Calculated properties

At the revTPSS level, NaCuBi2O2S2 in P-4m2 shows an E_onset (α = 10 μm⁻¹) of 2.147 eV, a R(589 nm) of 34.93 %, a refractive index at 589 nm of 3.849, an optical extinction coefficient at a wavelength of 589 nm of 0.387, a refractive index at 193 nm of 1.681 and an optical extinction coefficient at a wavelength of 193 nm of 2.086. According to TASK, C6H12N2S4Sn in No. 15 has a calculated smallest valence-to-conduction band gap at the same k-point of 3.517 eV.